Computed values

PBEsol at r²SCAN's lattice run on beta-N4Si3, complex of titanium substituting for silicon and magnesium substituting for silicon, C1 geometry, q = -2 finished: average Mg–N bond length over 4 bonds to the defect Mg = 1.945 Å